Crystal, Space group, Case, Method, Remark, Result
orthorhombic Cu2GeS3 (copper germanium sulphide), Imm2, -, CHGNet 0.3.0 (machine-learned potential), -, lowest zone-center optical phonon frequency (negative if imaginary) 36.75 cm-1
Be2Hg4TeSe5, Cm, -3% biaxial strain in the (001) plane, PET-OMAD-S+D3(BJ) (machine-learned potential), without LO-TO splitting, highest phonon wavenumber at q = 0 (without LO–TO splitting) 548 cm-1
rhombohedral LiScAlBiO6, R3, -, DD-r²SCANH, -, theoretical direct band gap 3.531 eV
cubic Sc2Rh6B, Fm-3m, -, r²SCAN, -, DOS within ~0.2 eV of EF 0.602 states/eV per atom